According to HSE06, a Hf atom (bonded to 6 O at 1.93 to 2.57 Å; 4.6 Å from the defect's centre; 1.4 Å into the orthorhombic Hf0.5Zr0.5O2 from the interface) at an O vacancy with added H (charge +3; 1.4 Å into the amorphous SiO2 from the interface) in a stack of orthorhombic Hf₀.₅Zr₀.₅O₂(100)/amorphous SiO₂ stack (remark: one small model of the interface; the alloy is an ordered stand-in; includes a wider rearrangement of the stack; atoms move off their sites; the passivant doesn't stay bonded at the defect) has a q_IAO(Hf) in the ground state of 1.55 e. According to HSE06, a Hf atom (bonded to 7 O at 2.04 to 2.29 Å; bonded to the added O; 3.1 Å into the amorphous HfO2 from the interface) at interstitial O (charge -2; 1.1 Å into the amorphous HfO2 from the interface) in a stack of amorphous HfO2 on amorphous SiO2 (remark: one small model of the interface) has a q_IAO(Hf) in the ground state of 1.59 e.